Formula & Symmetry & Functional & Result \\
\hline
lanthanum rhodium nitride (La$_{6}$Rh$_{2}$N) & P2$_{1}$/c, No. 14 & r2SCAN & formation energy per atom -0.7 eV/atom \\
CsLiMoF6 & C2 & HSE06 & calculated bandgap 2.5 eV \\
UTe4Cl6 & C2/m & r2SCAN+rVV10 & centre of gravity of the occupied Te 5p states with respect to the Fermi energy -3.23 eV; Cl 3p PDOS per atom integrated over occupied states 5.4; centre of gravity of the occupied Cl 3p states with respect to the Fermi energy -3.21 eV \\
BaSrGe4 & Immm & r2SCAN & average volume per atom 27 Å³ per atom \\